Computed values

compound & case & functional & remark & result \\
\hline
Zr in place of Ni at the interface of NiSi2(111) on Si(111), type A & 1.95×10¹⁴ per cm² & r²SCAN & another sort of site lies lower; an idealized interface; this method failed its lab check & energy relative to the main interface site (as an interstitial, in the interior of Si) 1.12 eV; energy relative to the main interface site (in place of Si, in the interior of Si) 0.97 eV; energy relative to the main interface site (as an interstitial, in the interface) -0.89 eV; energy relative to the main interface site (in place of Ni, in the second atomic layer of NiSi2) 0.00 eV; energy relative to the main interface site (in place of Si, in the third atomic layer of NiSi2) -0.86 eV; energy relative to the main interface site (in place of Si, in the interior of NiSi2) -1.05 eV \\
Al$_{0.5}$Ga$_{0.5}$N/In$_{0.0625}$Al$_{0.9375}$N heterojunction, coherently strained to (0001)-oriented AlN & - & HSE06 + SOC & this method failed a lab check: barrier for holes & hole barrier from the first layer into the second 0.257 eV \\
CuAu(101) coating on ZrO$_2$(001) (tetragonal zirconia structure) & - & r²SCAN+rVV10 & this method failed a lab check: a work of adhesion's change between two substrates & work of separation 0.81 J/m²; work of adhesion (at most twice the metal's surface energy) 0.81 J/m²; contact angle 115 degrees \\
Ti substituting for Ni at the NiGe(001)/Ge(001) interface & 1.03×10¹⁴ per cm² & r²SCAN & the Fermi level reaches a band edge; an idealized interface; this method failed its lab check & shift of the electron barrier (doped less clean) -0.02 eV \\